Calculated properties

| Crystal | Case | Functional | Remark | Bader charge of the reacting Si atom at the transition state [e] | Bader charge of the reacting F atom at the transition state [e] | Bader charge of the reacting Al atom at the transition state [e] | Bader charge of the reacting Cl atom at the transition state [e] |
|---|---|---|---|---|---|---|---|
| α-cristobalite SiO2(101) at a surface fluorine density of 4.9 nm⁻² | ligand transfer F* + AlCl(CH3)2 → Cl* + AlF(CH3)2, which hands Cl to a top Si atom (originally bonded to 3 O and 1 F), surface area of 1.63 nm² per cell | r2SCAN+rVV10 | the saddle covers only part of the step | 3.32 | -0.92 | 2.42 | -0.78 |